Calculated properties

LaPdMgGa2 (space group F222) by DFT-PBEsol (remark: doubtful: it relaxed to a cell whose proportions differ from the given one's by over 8%) → lowest optical phonon at the zone centre (negative if imaginary) 86.04 cm⁻¹
Ra2LaSbO6 (space group R-3), +1.5% uniaxial strain along [11-20] by DFT-HSE06 → theoretical smallest direct gap 5.531 eV